DFT results

Q: What does hybrid DFT (HSE06) give for a B interstitial defect in 4H-SiC (ground-state configuration in each charge state) (remark: not checked against measurements)?
A: The lowest principal value of the elastic dipole tensor for q = +2, EF = E_VBM (positive = expansive) is 3.1 eV, the intermediate principal double-force moment of the defect (elastic dipole, positive = expansive), charge +2, Fermi level at the top of the valence band is 3.1 eV and the P1 in the +2 charge state for EF = Ev (elastic dipole principal values ordered P1 ≥ P2 ≥ P3, positive for dilatation of the crystal) is 5.2 eV.

Task: estimate the DFT (r2SCAN) result for N on O's site in amorphous In-Ga-Zn oxide (In:Ga:Zn = 1:1:4) (mean over sites, Fermi level at the conduction band minimum, against ½N2 and ½O2) (remark: a learned potential made the glass; not checked against measurements, and a related check on crystals missed).
Answer: formation energy of the defect in the +1 charge state 5.37 eV and formation energy of the defect in the -1 charge state 4.16 eV

Task: estimate the rev-vdW-DF2//r²SCAN+rVV10 result for the reaction O-H* + MoO2Cl2 → O-MoO2Cl* + HCl (first ligand exchange) on TiN(111), with a full layer of O in the places of the next N, and H on one O in three (0.93 nm² cell) (remark: not checked against measurements).
Answer: reaction energy from separated reactants to separated products -0.14 eV, reaction energy for the lowest-energy site found, between separated reactants and separated products -0.23 eV, reaction energy from separated reactants to adsorbed products, before desorption -0.57 eV and desorption energy of the gaseous product 0.43 eV

Task: estimate the LC-ωPBE-D3(BJ)/SMD//B3LYP-D4 with no outer waters result for the ligand substitution reaction [Ru(C3H4N2)(H2O)5]³⁺ + C3H4N2 → [Ru(C3H4N2)2(H2O)4]³⁺ + H2O in water (ligand, in any protonation state: imidazole) (remark: the same calculation in ωB97M-V/SMD missed its lab check; the method's mean absolute error on like measurements is 8.8 log units).
Answer: binding constant expressed as log10 K at 25 °C 12.4

Task: estimate the r²SCAN ΔSCF result for a metal with a share of the trapped electrons at an O vacancy holding one H (charge -1; with two electrons trapped on metals) in amorphous gallium zinc oxide with an atomic Ga:Zn ratio of 1:5 (remark: not checked against measurements; a learned potential made the glass; some sites may ionize in a larger cell; most sites are probably less stable than at charge +1).
Answer: 1-sigma scatter of the Zn 2p core-electron binding energy shift (ΔCEBE) across 9 sites where the atom concerned is zinc 0.36 eV

Q: What does RPBE + a Boltzmann size-effect model give for D019 MoRh3 [P63/mmc] (averaged over orientations, single crystal with fully diffuse surfaces) (remark: not checked against measurements; its bulk resistivity comes from a calculation that missed its lab check)?
A: The resistivity of a 5 nm wide square wire at 295 K is 41.6 μΩ cm, the resistivity of a 10 nm wide square wire at 295 K is 31.4 μΩ cm, the resistivity of a 20 nm wide square wire at 295 K is 26.2 μΩ cm and the resistivity of a 50 nm wide square wire at 295 K is 23.1 μΩ cm.

Task: estimate the HSE06-D3(BJ)//r²SCAN+rVV10 result for the reaction O-SiPh(OMe)2* + H → O-SiPh(OMe)* + MeOH (ligand's removal by a hydrogen atom; following O-H* + SiPh(OMe)3 → O-SiPh(OMe)2* + MeOH; the grafted Si is bonded to one O of the surface) on silanol-terminated SiO2(101) in the α-cristobalite structure, αOH = 4.9 OH/nm² (single silanols only) (1.63 nm² supercell) (remark: not checked against measurements).
Answer: reaction energy from separated reactants to separated products 1.00 eV

Q: What does hybrid DFT (HSE06) give for a Zr dopant on an In site in ZB InP (remark: a further charge may be stable; this method missed its lab check)?
A: The q_max (stable charge states) is 1 e and the lowest stable defect charge state is 0.00 e.

Q: What does ωB97M-V//ωB97X-D3(BJ) give for the gas-phase dissociative ionization e⁻ + GeH2(OH)2 → GeH(OH)2 + H⁺ + 2 e⁻ (remark: not checked against measurements)?
A: The thermochemical reaction threshold ΔE(0 K) is 16.92 eV.

Q: What does rev-vdW-DF2 give for the cyclo-C(CHCH)CCHCHCHCH adsorption structure on Ru(10-15)?
A: The Bader charge on the adsorbate (net) is -1.11 e, the adsorption-induced work function change at a coverage of one adsorbate per 1.35 nm² is -0.53 eV and the maximum harmonic vibrational wavenumber of the adsorbate is 3090 cm⁻¹.

Task: estimate the r²SCAN+rVV10 result for a shorted metal-ferroelectric-metal structure of Pca2_1 Hf0.5Zr0.5O2(001) with W(110) as top and bottom electrodes (thickness 8 cation layers, ordered alloy, bcc-W strained to the film's in-plane lattice, single domain, abrupt interfaces, cubic fluorite as the polarization reference, top interface enriched by 1/2 H per outermost cation, polarization pointing down) (remark: the same calculation in HSE06 missed its lab check).
Answer: φBn at the interface where P points from the electrode into the film 1.84 eV, electron Schottky barrier height with polarization pointing toward the interface 1.91 eV, hole Schottky barrier height with polarization pointing away from the interface 2.78 eV and hole barrier height for polarization directed toward the interface 2.70 eV

Q: What does DFT (r2SCAN) give for O-deficient orthorhombic Pca2_1 HfO2 with uncompensated vacancies on 3.12% of the O sites ((111) film at -2% biaxial strain, Hf32O62 cell, uniform polarization reversal with the polar and spacer layers swapping roles) (remark: the same calculation in r2SCAN+rVV10 missed its lab check; real films switch at far lower fields)?
A: The intrinsic Ec from the steepest slope of the path (forward) is 14.2 MV/cm and the intrinsic coercive field from the maximum slope of the switching path, backward is 10.8 MV/cm.